Simulation summary

We ran HSE06@PBE on PbZrBa2O6 (Fm-3m) ((001) plane strained biaxially by -3%) and found that its calculated smallest direct gap is 4.181 eV.